Computed values

amorphous InGaZnO4, Zn atom (bonded to 4 O; 1.82 Å from the defect) at an O vacancy (charge 0; the missing O was bonded to 1 In and 3 Zn; nearest metals Zn at 1.6 Å, In at 1.7 Å, Zn at 1.8 Å, Zn at 2.8 Å and Zn at 3.3 Å) | LAK on r²SCAN geometries (remark: such values missed their lab check; a learned potential made the glass; includes a lasting rearrangement of the glass) | ⁶⁷Zn C_Q: -18.7 MHz